Simulation summary

We ran r2SCAN on a freestanding nanowire (growth direction [0001], diameter 0.87 nm) of C1 W1 in P-6m2, no. 187 (16-atom W8C8 repeat unit, axial transport at 300 K) (remark: not checked against measurements; magnetic here, unlike the bulk, perhaps spuriously) and found that its ballistic conductance is 6.38 G₀, its ballistic conductance per cross-sectional area is 0.840 ×10¹⁵ S/m², its ratio to the bulk's ballistic conductance per area is 3.79, its ratio to the bulk's conductivity (at the same constant relaxation time) is 2.98 and its share of the ballistic conductance in the majority spin channel is 55 %.
We ran r2SCAN on a freestanding nanowire (growth direction [010], diameter 0.45 nm) of Ru2 Si1 in Pnma, no. 62 (5-atom Ru3Si2 repeat unit, axial transport at 300 K) (remark: not checked against measurements; magnetic here, unlike the bulk, perhaps spuriously; a lower magnetic state may have been missed) and found that its ballistic conductance (Fermi level shifted by -0.2 eV) is 1.05 G₀, its ballistic conductance (Fermi level shifted by -0.1 eV) is 1.48 G₀, its ballistic conductance (Fermi level shifted by +0.1 eV) is 1.78 G₀ and its ballistic conductance (Fermi level shifted by +0.2 eV) is 2.10 G₀.
We ran PBEsol on a free-standing 1.27 nm diameter [2-1-10] nanowire of Co in P63/mmc (30 atoms per repeat, 300 K, current along the wire) (remark: not checked against measurements; a lower magnetic state may have been missed; the k-mesh may miscount a channel) and found that its ballistic conductance (Fermi level shifted by -0.2 eV) is 19.3 G₀, its ballistic conductance (Fermi level shifted by -0.1 eV) is 20.6 G₀, its ballistic conductance (Fermi level shifted by +0.1 eV) is 22.0 G₀ and its ballistic conductance (Fermi level shifted by +0.2 eV) is 22.7 G₀.
When a freestanding nanowire (growth direction [001], diameter 0.59 nm) of Ir1 Si1 in Pnma, no. 62 (12-atom Ir6Si6 repeat unit, axial transport at 300 K) is calculated with RPBE on rescaled r2SCAN geometries (remark: not checked against measurements; partly reconstructed from the ideal cut; its moments gain little, and may vanish with more k-points), the ballistic conductance is 2.35 G₀, the ballistic conductance per cross-sectional area is 0.658 ×10¹⁵ S/m², the ratio to the bulk's ballistic conductance per area is 2.03, the ratio to the bulk's conductivity (at the same constant relaxation time) is 3.12 and the share of the ballistic conductance in the majority spin channel is 57 %.